Simulation summary

Q: What does r²SCAN+U give for Ni3Cr2Sb(PO4)6 (#146)?
A: The DOS(E_F) (with SOC) is 0.20 per eV per atom.